{"compound": "La₂FeGe₄", "space_group": "Amm2, orthorhombic", "method": "DFT-PBEsol", "heat of formation [eV atom⁻¹]": -0.65}
{"compound": "YSc₂Ir₃", "space_group": "P4/mmm, tetragonal", "method": "DFT-r2SCAN", "remark": "doubtful", "mean density of states in a window of roughly ±0.2 eV centred on EF [states/eV per atom]": 0.276}
{"compound": "GeSi₇", "space_group": "R3̄m, rhombohedral", "system": "point defect B_Si (next to 6 Si), 1/28 substitution", "method": "DFT-r2SCAN", "cell parameter a [Å]": 4.891, "lattice parameter c [Å]": 24.42, "average distance from the impurity site to the 6 nearest atoms [Å]": 2.205, "volume change per atom [%]": -2.221}
{"compound": "PdIn4", "space_group": "P4/nbm", "system": "(001) surface, 5.8 Å film", "method": "DFT-r2SCAN", "theoretical bandgap [eV]": 0.00}
{"compound": "tantalum disulfide", "space_group": "R3̄m, rhombohedral", "system": "point defect Ru_Ta, doped with 12.5% ruthenium", "method": "r²SCAN+rVV10", "cell parameter a [Å]": 3.357, "lattice parameter c [Å]": 36.04, "average distance from the impurity site to the 6 nearest atoms [Å]": 2.422, "volume change per atom [%]": -0.501}
{"compound": "Ta₅W₂VC₈", "space_group": "Cm, monoclinic", "system": "neutral point defect Va_C (next to 6 Ta), 48-atom cell, chemical potentials of the pure elements", "method": "mBEEF", "remark": "doubtful: it includes the strain energy of another functional's geometry", "E_form [eV]": 0.27}
{"compound": "FrMnBr₃(101̄0) slab", "space_group": "P6₃/mmc, hexagonal", "system": "6.6 Å thick film", "method": "DFT-r2SCAN", "remark": "not the ground state", "conduction band minimum below the vacuum level [eV]": 2.56}
{"compound": "scheelite-type scandium vanadate", "space_group": "I4₁/a, tetragonal", "system": "point defect Ti_V, 1/8 substitution", "method": "DFT-r2SCAN", "substitution energy [eV]": 0.55}
{"compound": "Y₄SeS₂", "space_group": "R3̄m, rhombohedral", "method": "PET-OMAD-S (machine-learned potential)", "bulk modulus B0 [GPa]": 73}
{"compound": "Cd₂Zn₅S₅Te₂", "space_group": "R3m, rhombohedral", "system": "point defect Cl_S (site 1 of 5), 1/15 substitution", "method": "DFT-PBEsol", "remark": "doubtful", "net spin magnetisation per cell [μB]": 0.331, "largest local spin magnetic moment μ_spin [μB]": 0.020}
{"compound": "chalcopyrite copper gallium diselenide", "system": "point defect Hf_Cu, 1/8 substitution", "method": "DFT-HSE06", "theoretical max. energy gap near EF [eV]": 1.070, "theoretical energy of the lowest unoccupied state relative to the highest occupied state [eV]": 0.000, "net spin magnetisation per cell [μB]": 1, "largest local spin magnetic moment μ_spin [μB]": 0.415, "expt.": "undoped CuGaSe2 (chalcopyrite, I-42d): band gap = 1.63 eV (298 K, one of two listed values)"}
{"compound": "ScTe", "space_group": "P63/mmc", "system": "(11-20) surface, 4.1 Å film", "method": "DFT-r2SCAN", "vacuum work function [eV]": 3.79}
{"compound": "YZn₆Ga₂", "space_group": "P4/mmm, tetragonal", "system": "point defect Ca_Y, 1/4 substitution", "method": "PET-OMAD-S (machine-learned potential)", "substitution energy [eV]": 0.48}
{"compound": "Sn₃S₄Se₂", "space_group": "C2/m, monoclinic", "system": "freestanding sheet, 1 ML", "method": "PBEsol+D3(BJ)", "theoretical direct gap Eg,dir [eV]": 0.971}
{"compound": "CoWP₂", "space_group": "P6₃/mmc, hexagonal", "system": "point defect Al_Co, 1/8 substitution", "method": "r²SCAN-L", "mean density of states in a window of roughly ±0.4 eV centred on EF [states/eV per atom]": 0.404}
{"compound": "orthorhombic KCNS(010) slab", "system": "9.9 Å thick film", "method": "HSE06@PBE", "conduction band minimum below the vacuum level [eV]": 1.32}
{"compound": "Ni₃Sn(001) slab", "space_group": "Pmmn, orthorhombic", "system": "9.0 Å thick film", "method": "DFT-r2SCAN", "average nearest-neighbor distance [Å]": 2.496, "distance between the top and bottom atomic planes of the slab [Å]": 7.539, "shortest nearest-neighbor distance [Å]": 2.399}
{"compound": "GaAlAs₂", "space_group": "P3̄m1, trigonal", "system": "point defect Si_Ga, 1/9 substitution", "method": "DFT-r2SCAN", "mean density of states in a window of roughly ±0.4 eV centred on EF [states/eV per atom]": 0.309}
{"compound": "Ni₄ZnAl(100) slab", "space_group": "C2/m, monoclinic", "system": "3.8 Å thick film", "method": "DFT-r2SCAN", "mean density of states in a window of roughly ±0.2 eV centred on EF [states/eV per atom]": 0.948}
{"compound": "PtGaAl₄", "space_group": "I4₁/amd, tetragonal", "method": "PET-OMat-S (machine-learned potential)", "stiffness matrix element C44 [GPa]": 60.55, "ν (Hill average)": 0.259, "longitudinal wave speed cL in a polycrystal [km s⁻¹]": 5.221, "isotropic aggregate VS [km s⁻¹]": 2.977, "θD from the mean sound velocity [K]": 376.3}
{"compound": "In₂Te", "space_group": "P3̄m1, trigonal", "method": "MGGAC", "theoretical bandgap [eV]": 0.00}
{"compound": "Hf4NbN4", "space_group": "I4/m", "system": "(001) surface, 9.1 Å film", "method": "DFT-PBEsol", "surface energy [J/m²]": 1.83}
{"compound": "La₄InCl₅", "space_group": "P1̄, triclinic", "system": "point defect Se_Cl (site 2 of 3), 1/20 substitution", "method": "PET-OMAD-S (machine-learned potential)", "substitution energy [eV]": 0.09}
{"compound": "BaAuIn₃(100) slab", "space_group": "I4mm, tetragonal", "system": "4.7 Å thick film", "method": "DFT-HSE06", "mean density of states in a window of roughly ±0.2 eV centred on EF [states/eV per atom]": 0.692}